DFT results

compound & system & theory & result \\
\hline
Σ3 (112)[1$\bar{1}$0] symmetric tilt grain boundary in CsCl-type NiAl & pulled along its normal at 0 K with the lateral lattice held, 44-site bicrystal 4.0 Å across at its narrowest with boundaries 13 Å apart, 450 eV cutoff, strain counted from the clean bicrystal's length, tension positive & PBEsol & normal stress at 14.25% strain 23.5 GPa; normal stress at 15% strain 21.3 GPa \\
perfect fcc lattice of copper & pulled normal to (22-1) at 0 K with the lateral lattice held and no shear, in its smallest cell, which allows no slip, tension positive & PBEsol & normal stress at 0% strain 0.1 GPa; normal stress at 3% strain 7.0 GPa; normal stress at 6% strain 12.4 GPa; normal stress at 9% strain 16.7 GPa; normal stress at 12% strain 19.9 GPa; normal stress at 15% strain 21.9 GPa \\